Simulation summary

Formula & Symmetry & Case & Method & Remark & Result \\
\hline
InSb$_2$Te$_3$Se & No. 6 & - & LDA & - & electronic density of states near the Fermi level (within about 0.4 eV) 0.379 states/eV per atom \\
Au$_5$Ta(10-10) surface & No. 189 & film thickness 4.3 Å & r2SCAN+SOC & doubtful: it includes the strain energy of another functional's geometry & surface energy 1.46 J m-2 \\